DFT results

DFT-PBEsol predicts that Ta3Mo5 in C2 has a cell volume per atom of 16.1 Å³ per atom.
MN12-SX gives IrCuAl2 in Cmme a mean density of states in a window of roughly ±0.2 eV centred on EF of 0.051 states/eV per atom.
PBE0 predicts that In4GaAs4Sb in I-4m2 ((001) plane strained biaxially by +0.75%) has a calculated band gap of 0.60 eV.
PBEsol+SOC gives MoRu5Si4 in P4/mmm (remark: doubtful) a mean density of states in a window of roughly ±0.2 eV centred on EF of 0.263 states/eV per atom.
MACE-MPA-0 (machine-learned potential) gives Ag2AuIn in P4/mmm (remark: without LO-TO splitting) a highest optical phonon frequency at Γ of 130 cm-1.
vdW-DF-C09 gives Ca2AuZn3 in R-3m a formation enthalpy of -0.45 eV/atom.
vdW-DF-cx gives Zr2TiSSe5 in Cm (under 1 GPa) a mean density of states in a window of roughly ±0.2 eV centred on EF of 0.140 states/eV per atom.
DFT-PBEsol predicts that ordered Cs0.5Rb0.5I in P4/mmm has a polycrystalline shear modulus in the Voigt-Reuss-Hill approximation of 7.60 GPa, a Hill-averaged Young's modulus of 19.14 GPa, an elastic tensor component C11 of 26.98 GPa, an elastic tensor component C12 of 6.03 GPa and an elastic tensor component C13 of 6.29 GPa.
SCAN predicts that half-Heusler HfIrAs in F-43m has a formation enthalpy of -1.10 eV/atom.
DFT-HSE06 gives V2Pd in P4/nmm (at 2 GPa) a mean density of states in a window of roughly ±0.2 eV centred on EF of 0.610 states/eV per atom.
DFT (LDA) gives C3Si5 in R3m a cell volume per atom of 11.6 Å³ per atom.
PET-OMat-S (machine-learned potential) gives ordered Sn0.5Si0.5O2 in Pmn2_1 a cell volume per atom of 10.2 Å³ per atom.